Q: What does GGA-PBE give for Sc2AlGe2 [P4/mbm]?
A: The formation energy is -0.67 eV per atom.

Q: What does r²SCAN+rVV10 give for Cs2SnSb2 [Ibam]?
A: The formation energy is -0.52 eV per atom.